DFT-HSE06 gives a carbon dangling bond (three silicon neighbors) with added bromine near the interface between SiO2 and the polar faces of 4H-SiC (in the 4H-SiC, 1.0 Å away from interface 2 with SiO2, C face (000-1)) (remark: one site in one model; shallow levels aren't counted; a lower structure may be missing) a stable charge state q for all Fermi levels in the 4H-SiC gap of 0.00 e.